Computed values

compound & symmetry & system & functional & result \\
\hline
Co$_6$Ga$_4$Sn$_3$Ge & C2, no. 5 & - & DFT (r2SCAN) & D(E) averaged from about 0.4 eV below to about 0.4 eV above E$_F$ 0.434 states/eV per atom; electron spin polarization in an energy window around E$_F$ -9.97 %; largest local magnetic moment (spin contribution) 0.908 μB; Co$_3$Ga$_2$Ge$_2$–Co$_3$Ga$_2$Sn$_2$ mixing energy (Immm endmembers as reference) 3.911 meV/atom \\
Ge9Si2C & P3m1 & neutral Ge vacancy (site 7 of 9), 48-atom cell & HISS & D(E) averaged from about 0.4 eV below to about 0.4 eV above E$_F$ 0.068 states/eV per atom \\